Relaxed structures from a DFT study of Ge on As's site at the B core of the 30° Shockley partial in BAs (F-43m)

They can include metastable forms and reference structures, such as a clean host or a free molecule. Learned potentials proposed many of the starting structures, and made any amorphous part.

The defect in the perfect supercell (As287B288Ge, charge +1), relaxed in r2SCAN:
576
Lattice="17.5808 -16.5754 0 17.5808 16.5754 0 0 0 13.5337" pbc="T T T"
As 17.581 -14.502 -0.001
B 19.534 -13.813 0
As 19.534 -11.739 -0.001
B 15.627 -11.051 0
B 21.486 -11.05 0.001
As 15.627 -8.976 -0.001
As 21.487 -8.976 0
B 11.72 -8.289 0
B 17.58 -8.287 0
B 23.439 -8.287 0.001
As 11.72 -6.214 -0.001
As 17.581 -6.214 0
As 23.444 -6.212 0
B 7.813 -5.526 0
B 13.673 -5.525 0
B 19.533 -5.525 0.001
B 25.395 -5.524 0
As 7.814 -3.451 -0.001
As 13.674 -3.45 0
As 19.534 -3.452 0
As 25.402 -3.446 0.004
B 3.907 -2.763 0
B 9.766 -2.763 0
B 15.626 -2.762 0.001
B 21.487 -2.764 0
B 27.344 -2.771 0.005
As 3.907 -0.689 -0.001
As 9.767 -0.687 0
As 15.628 -0.688 0
As 21.489 -0.69 -0.001
As 27.348 -0.701 -0.001
B -0.001 0 0
B 5.86 0 0
B 11.72 0.001 0.001
B 17.581 0.001 0.001
B 23.442 -0.003 -0.001
As 5.86 2.074 0
As 11.721 2.076 0
As 17.581 2.074 0
B 7.813 2.763 0.001
B 13.674 2.764 0.001
B 19.535 2.763 0
As 7.813 4.838 0
As 13.674 4.839 0.001
As 19.535 4.836 -0.001
B 9.766 5.526 0.002
B 15.627 5.527 0.001
B 21.488 5.525 0
B 27.348 5.522 -0.001
As 9.768 7.603 0
As 15.627 7.601 0
As 21.488 7.598 -0.001
B 11.723 8.287 0.008
B 17.581 8.289 0.001
B 23.441 8.287 0
As 17.58 10.363 -0.001
As 23.441 10.361 -0.001
B 13.67 11.053 0.001
B 19.534 11.05 0
As 19.535 13.124 -0.001
B 15.63 13.809 0.006
B 16.603 -13.813 1.691
As 16.604 -11.74 1.691
As 22.464 -11.739 1.692
B 12.697 -11.052 1.691
B 18.556 -11.05 1.692
As 12.697 -8.977 1.691
As 18.557 -8.977 1.691
As 24.418 -8.975 1.692
B 8.79 -8.289 1.691
B 14.65 -8.288 1.692
B 20.509 -8.288 1.693
As 8.791 -6.215 1.69
As 14.65 -6.214 1.691
As 20.511 -6.214 1.692
As 26.373 -6.211 1.69
B 10.743 -5.526 1.692
B 16.603 -5.525 1.692
B 22.462 -5.526 1.693
B 28.325 -5.524 1.691
As 4.884 -3.452 1.691
As 10.744 -3.451 1.691
As 16.604 -3.451 1.691
As 22.461 -3.452 1.694
As 28.317 -3.445 1.685
B 6.837 -2.763 1.692
B 12.696 -2.762 1.692
B 18.556 -2.763 1.692
B 24.41 -2.768 1.692
B 30.275 -2.767 1.688
As 0.977 -0.689 1.69
As 6.837 -0.689 1.691
As 12.697 -0.687 1.692
As 18.558 -0.689 1.691
As 24.42 -0.692 1.689
As 30.277 -0.692 1.687
B 2.93 0 1.692
B 8.79 0 1.692
B 14.65 0.001 1.693
B 20.511 -0.001 1.692
B 26.372 0 1.689
B 32.23 -0.002 1.69
As 2.93 2.074 1.691
As 8.79 2.075 1.692
As 14.651 2.075 1.692
As 20.512 2.073 1.691
As 26.371 2.073 1.69
As 32.231 2.072 1.69
B 4.883 2.763 1.692
B 10.743 2.763 1.693
B 16.604 2.764 1.693
B 22.465 2.761 1.691
B 28.325 2.759 1.69
As 10.744 4.839 1.692
As 16.604 4.838 1.692
As 22.465 4.835 1.69
As 28.325 4.834 1.69
B 6.836 5.526 1.693
B 12.698 5.524 1.695
B 18.558 5.526 1.692
B 24.418 5.523 1.691
As 12.698 7.599 1.694
As 18.558 7.599 1.691
As 24.418 7.598 1.69
B 8.79 8.289 1.694
B 14.65 8.289 1.694
B 20.511 8.288 1.692
As 14.649 10.365 1.689
As 20.511 10.361 1.691
B 22.464 11.05 1.692
B 16.603 11.051 1.693
As 16.608 13.125 1.692
B 18.56 13.812 1.694
As 17.581 -14.502 3.382
B 19.533 -13.812 3.383
As 13.674 -11.74 3.382
As 19.534 -11.739 3.383
B 15.627 -11.05 3.383
B 21.487 -11.05 3.384
As 9.767 -8.977 3.382
As 15.627 -8.977 3.383
As 21.487 -8.976 3.383
B 11.72 -8.289 3.383
B 17.579 -8.287 3.384
B 23.44 -8.287 3.385
As 11.72 -6.214 3.383
As 17.58 -6.214 3.383
As 23.441 -6.213 3.383
B 7.813 -5.526 3.383
B 13.673 -5.525 3.384
B 19.532 -5.525 3.384
B 25.394 -5.526 3.384
As 7.814 -3.452 3.382
As 13.674 -3.451 3.383
As 19.532 -3.452 3.384
As 25.395 -3.451 3.381
As 31.253 -3.45 3.379
B 3.908 -2.763 3.384
B 9.767 -2.763 3.384
B 15.626 -2.762 3.384
B 21.483 -2.764 3.385
B 27.352 -2.769 3.387
As 3.908 -0.689 3.383
As 9.768 -0.688 3.383
As 15.627 -0.688 3.383
As 21.488 -0.69 3.383
As 27.349 -0.691 3.379
As 33.208 -0.689 3.381
B -0.001 0 3.383
B 5.86 0 3.384
B 11.72 0 3.384
B 17.58 0.001 3.384
B 23.441 -0.002 3.383
B 29.301 -0.003 3.381
As 5.861 2.074 3.383
As 11.721 2.075 3.384
As 17.581 2.074 3.383
As 23.442 2.072 3.381
As 29.302 2.072 3.381
B 7.813 2.763 3.384
B 13.674 2.763 3.385
B 19.534 2.763 3.384
B 25.394 2.762 3.383
B 31.254 2.761 3.382
As 7.814 4.838 3.384
As 13.675 4.837 3.385
As 19.535 4.836 3.383
As 25.395 4.836 3.381
B 9.766 5.526 3.385
B 15.627 5.527 3.385
B 21.488 5.525 3.383
B 27.348 5.523 3.382
As 9.768 7.601 3.384
As 15.628 7.601 3.383
As 21.488 7.598 3.382
B 11.721 8.289 3.386
B 17.581 8.289 3.385
B 23.441 8.287 3.383
As 11.72 10.364 3.381
As 17.581 10.362 3.383
As 23.441 10.361 3.382
B 13.673 11.051 3.384
B 19.534 11.051 3.384
As 19.537 13.124 3.383
B 15.627 13.812 3.383
B 16.603 -13.813 5.075
As 16.604 -11.739 5.074
As 22.464 -11.739 5.075
B 12.697 -11.051 5.075
B 18.557 -11.05 5.075
As 12.697 -8.977 5.074
As 18.557 -8.977 5.075
As 24.418 -8.975 5.075
B 8.79 -8.289 5.075
B 14.65 -8.287 5.075
B 20.51 -8.287 5.076
As 8.791 -6.214 5.074
As 14.65 -6.214 5.075
As 20.511 -6.214 5.075
As 26.372 -6.212 5.075
B 10.743 -5.525 5.075
B 16.603 -5.525 5.076
B 22.463 -5.526 5.077
B 28.325 -5.525 5.077
As 4.886 -3.452 5.074
As 10.744 -3.451 5.075
As 16.602 -3.451 5.075
As 22.464 -3.452 5.075
As 28.324 -3.45 5.074
B 6.838 -2.763 5.075
B 12.696 -2.762 5.076
B 18.554 -2.762 5.076
B 24.417 -2.766 5.076
B 30.278 -2.765 5.075
As 0.977 -0.689 5.074
As 6.838 -0.689 5.074
As 12.697 -0.688 5.075
As 18.557 -0.689 5.075
As 24.419 -0.691 5.073
As 30.278 -0.69 5.073
B 2.93 0 5.075
B 8.79 0 5.076
B 14.65 0 5.076
B 20.51 0 5.076
B 26.372 -0.003 5.074
B 32.231 -0.001 5.075
As 2.93 2.074 5.074
As 8.791 2.075 5.075
As 14.651 2.075 5.075
As 20.511 2.073 5.074
As 26.372 2.072 5.072
As 32.232 2.073 5.073
B 4.883 2.763 5.076
B 10.743 2.764 5.076
B 16.604 2.764 5.076
B 22.464 2.762 5.075
B 28.325 2.761 5.074
As 10.744 4.838 5.076
As 16.605 4.837 5.075
As 22.465 4.835 5.073
As 28.325 4.835 5.073
B 6.836 5.526 5.076
B 12.697 5.527 5.077
B 18.558 5.526 5.076
B 24.417 5.525 5.074
As 12.697 7.602 5.076
As 18.558 7.599 5.075
As 24.418 7.599 5.073
B 8.79 8.289 5.077
B 14.65 8.29 5.077
B 20.511 8.288 5.075
As 14.65 10.364 5.075
As 20.512 10.361 5.074
B 22.465 11.05 5.075
B 16.604 11.051 5.076
As 16.604 13.125 5.074
B 18.558 13.813 5.075
As 17.581 -14.502 6.766
B 19.534 -13.812 6.767
As 13.674 -11.74 6.765
As 19.534 -11.739 6.766
B 15.627 -11.05 6.767
B 21.487 -11.049 6.768
As 9.767 -8.977 6.765
As 15.627 -8.976 6.766
As 21.488 -8.976 6.767
B 11.72 -8.288 6.767
B 17.58 -8.287 6.767
B 23.44 -8.287 6.768
As 11.721 -6.214 6.766
As 17.58 -6.214 6.767
As 23.442 -6.213 6.767
B 7.814 -5.526 6.767
B 13.673 -5.525 6.767
B 19.533 -5.525 6.768
B 25.395 -5.525 6.769
As 7.814 -3.451 6.766
As 13.674 -3.45 6.767
As 19.532 -3.452 6.766
As 25.396 -3.45 6.767
As 31.254 -3.449 6.769
B 3.908 -2.762 6.766
B 9.767 -2.763 6.767
B 15.626 -2.762 6.768
B 21.484 -2.764 6.767
B 27.352 -2.767 6.766
As 3.908 -0.689 6.766
As 9.768 -0.688 6.767
As 15.628 -0.688 6.767
As 21.488 -0.69 6.766
As 27.348 -0.69 6.765
As 33.208 -0.689 6.766
B 0 0 6.766
B 5.86 0 6.767
B 11.72 0.001 6.768
B 17.58 0.001 6.768
B 23.441 -0.002 6.767
B 29.301 -0.003 6.767
As 5.861 2.074 6.766
As 11.721 2.076 6.767
As 17.581 2.074 6.767
As 23.442 2.072 6.765
As 29.302 2.072 6.765
B 7.813 2.763 6.768
B 13.674 2.763 6.768
B 19.535 2.763 6.767
B 25.394 2.763 6.765
B 31.254 2.762 6.766
As 7.814 4.838 6.767
As 13.675 4.838 6.767
As 19.535 4.836 6.766
As 25.395 4.837 6.764
B 9.767 5.527 6.768
B 15.627 5.527 6.768
B 21.488 5.525 6.767
B 27.348 5.524 6.766
As 9.768 7.602 6.768
As 15.628 7.601 6.767
As 21.488 7.598 6.766
B 11.72 8.29 6.769
B 17.581 8.289 6.767
B 23.441 8.287 6.766
As 11.72 10.366 6.77
As 17.581 10.362 6.766
As 23.442 10.361 6.766
B 13.673 11.052 6.769
B 19.535 11.051 6.767
As 19.537 13.124 6.765
B 15.627 13.812 6.767
B 16.603 -13.813 8.458
As 16.604 -11.739 8.457
As 22.465 -11.738 8.458
B 12.697 -11.051 8.458
B 18.557 -11.05 8.459
As 12.697 -8.976 8.457
As 18.557 -8.976 8.458
As 24.418 -8.974 8.459
B 8.79 -8.289 8.458
B 14.65 -8.287 8.459
B 20.51 -8.287 8.46
As 8.791 -6.214 8.458
As 14.651 -6.213 8.458
As 20.511 -6.214 8.459
As 26.373 -6.209 8.461
B 10.743 -5.526 8.459
B 16.603 -5.525 8.459
B 22.463 -5.525 8.46
B 28.325 -5.521 8.464
As 4.884 -3.451 8.457
As 10.744 -3.45 8.458
As 16.604 -3.451 8.459
As 22.462 -3.451 8.456
As 28.317 -3.443 8.462
B 6.837 -2.763 8.459
B 12.696 -2.762 8.46
B 18.556 -2.762 8.46
B 24.411 -2.767 8.461
B 30.276 -2.766 8.464
As 0.978 -0.689 8.457
As 6.837 -0.688 8.458
As 12.697 -0.687 8.459
As 18.558 -0.689 8.458
As 24.42 -0.691 8.457
As 30.278 -0.691 8.459
B 2.93 0 8.458
B 8.79 0 8.459
B 14.65 0.001 8.46
B 20.511 -0.001 8.459
B 26.372 0.003 8.459
B 32.231 -0.001 8.459
As 2.931 2.074 8.458
As 8.791 2.075 8.459
As 14.651 2.076 8.459
As 20.512 2.073 8.458
As 26.371 2.075 8.454
As 32.232 2.073 8.457
B 4.883 2.763 8.459
B 10.743 2.764 8.46
B 16.604 2.764 8.46
B 22.465 2.761 8.459
B 28.324 2.76 8.458
As 10.744 4.84 8.459
As 16.605 4.838 8.459
As 22.465 4.835 8.457
As 28.325 4.835 8.457
B 6.836 5.526 8.46
B 12.698 5.526 8.459
B 18.558 5.526 8.459
B 24.418 5.524 8.458
As 12.698 7.601 8.459
As 18.558 7.599 8.458
As 24.418 7.598 8.457
B 8.79 8.29 8.461
B 14.65 8.29 8.46
B 20.511 8.288 8.459
As 14.649 10.366 8.461
As 20.511 10.361 8.457
B 22.464 11.05 8.458
B 16.604 11.052 8.459
As 16.609 13.126 8.456
B 18.56 13.813 8.456
As 17.581 -14.501 10.149
As 13.674 -11.74 10.149
As 19.534 -11.739 10.15
As 9.767 -8.977 10.149
As 15.627 -8.976 10.149
As 11.721 -6.214 10.149
As 7.814 -3.451 10.149
As 25.402 -3.444 10.144
B 27.346 -2.767 10.15
As 3.907 -0.689 10.149
As 21.489 -0.69 10.149
As 27.346 -0.698 10.142
As 33.209 -0.689 10.149
B 0 0 10.149
As 5.86 2.074 10.15
As 23.442 2.072 10.149
As 29.302 2.069 10.148
B 25.395 2.76 10.15
As 19.535 4.836 10.149
As 25.395 4.835 10.149
B 27.348 5.523 10.15
As 21.488 7.598 10.149
B 11.722 8.289 10.149
B 23.441 8.287 10.15
As 17.581 10.363 10.15
As 23.441 10.361 10.149
As 19.535 13.124 10.149
B 15.63 13.81 10.144
B 19.534 -13.812 10.15
B 15.627 -11.05 10.15
B 21.487 -11.05 10.151
As 21.488 -8.976 10.15
B 11.72 -8.289 10.15
B 17.58 -8.287 10.151
B 23.44 -8.287 10.152
As 17.581 -6.213 10.15
As 23.445 -6.212 10.151
B 7.813 -5.526 10.15
B 13.673 -5.525 10.151
B 19.534 -5.525 10.152
B 25.396 -5.522 10.155
As 13.674 -3.45 10.15
As 19.535 -3.451 10.15
As 31.258 -3.442 10.158
B 3.907 -2.763 10.15
B 9.767 -2.763 10.151
B 15.627 -2.762 10.151
B 21.487 -2.764 10.152
As 9.767 -0.687 10.15
As 15.628 -0.688 10.15
B 5.86 0 10.15
B 11.72 0.001 10.151
B 17.581 0.001 10.151
B 23.442 -0.002 10.151
B 29.299 -0.007 10.153
As 11.721 2.077 10.15
As 17.581 2.074 10.15
B 7.813 2.763 10.151
B 13.674 2.764 10.152
B 19.535 2.763 10.151
B 31.254 2.761 10.15
As 7.814 4.839 10.151
As 13.674 4.84 10.151
B 9.766 5.527 10.152
B 15.627 5.527 10.152
B 21.488 5.525 10.15
As 9.768 7.605 10.152
As 15.627 7.602 10.15
B 17.581 8.289 10.151
As 11.716 10.368 10.16
B 13.67 11.055 10.153
B 19.534 11.051 10.15
B 16.605 -13.811 11.841
As 16.605 -11.738 11.841
As 22.463 -11.74 11.842
B 12.697 -11.052 11.841
B 18.557 -11.049 11.842
As 12.697 -8.977 11.841
As 18.558 -8.976 11.842
As 24.416 -8.978 11.842
B 8.79 -8.289 11.842
B 14.65 -8.288 11.842
B 20.51 -8.287 11.843
B 26.364 -8.289 11.845
As 8.791 -6.214 11.841
As 14.65 -6.213 11.841
As 20.512 -6.213 11.842
As 26.382 -6.212 11.842
B 10.743 -5.526 11.842
B 16.603 -5.525 11.843
B 22.465 -5.525 11.843
B 28.322 -5.533 11.848
As 4.884 -3.451 11.841
As 10.744 -3.45 11.841
As 16.604 -3.451 11.842
As 22.468 -3.451 11.842
Ge 28.327 -3.443 11.838
B 6.837 -2.763 11.842
B 12.697 -2.762 11.843
B 18.556 -2.763 11.843
B 24.422 -2.767 11.843
B 30.281 -2.767 11.843
As 0.976 -0.689 11.841
As 6.837 -0.688 11.841
As 12.697 -0.687 11.842
As 18.558 -0.689 11.842
As 24.421 -0.692 11.84
As 30.285 -0.698 11.839
B 2.929 0 11.842
B 8.79 0 11.843
B 14.65 0.001 11.843
B 20.511 -0.001 11.842
B 26.375 -0.009 11.841
B 32.23 0.004 11.841
As 2.93 2.073 11.841
As 8.79 2.076 11.842
As 14.651 2.076 11.842
As 20.512 2.073 11.841
As 26.373 2.068 11.839
As 32.234 2.076 11.84
B 4.882 2.762 11.842
B 10.743 2.764 11.843
B 16.604 2.764 11.843
B 22.465 2.761 11.842
B 28.325 2.757 11.841
As 10.744 4.841 11.842
As 16.605 4.838 11.842
As 22.465 4.835 11.841
As 28.325 4.834 11.84
B 6.834 5.524 11.843
B 12.697 5.527 11.844
B 18.558 5.526 11.842
B 24.418 5.524 11.841
As 12.696 7.605 11.843
As 18.558 7.6 11.841
As 24.418 7.598 11.841
B 14.65 8.291 11.843
B 20.511 8.288 11.842
As 14.648 10.366 11.842
As 20.511 10.361 11.841
B 22.464 11.05 11.842
B 16.603 11.051 11.842
As 16.604 13.126 11.841
B 18.557 13.812 11.842
As 13.674 -11.74 13.532
As 9.767 -8.978 13.532
As 31.257 -3.444 13.523
As 33.208 -0.69 13.531
B 29.3 -0.009 13.529
As 23.442 2.071 13.532
As 29.302 2.068 13.531
B 25.395 2.759 13.532
B 31.254 2.76 13.532
As 25.395 4.834 13.531
As 11.716 10.364 13.525
